DFT results

Zn3ScAlO6 (space group R3m) by r²SCAN, static, by perturbation theory => static d for like polarisations in the best direction 1.16 pm/V, powder's static d 0.93 pm/V
orthorhombic CsLiI<sub>2</sub> (space group #36) by r²SCAN, static, by perturbation theory => static d for like polarisations in the best direction 0.39 pm/V, powder's static d 0.22 pm/V
orthorhombic RbCdAs<sub>3</sub>O<sub>6</sub> (space group #57) by the static χ⁽²⁾, static, by perturbation theory => static d for like polarisations in the best direction 0.00 pm/V, powder's static d 0.00 pm/V
orthorhombic Rb<sub>2</sub>WS<sub>4</sub> (rubidium tetrathiotungstate) (space group #62) by the static χ⁽²⁾, static, by perturbation theory => static d for like polarisations in the best direction 0.00 pm/V, powder's static d 0.00 pm/V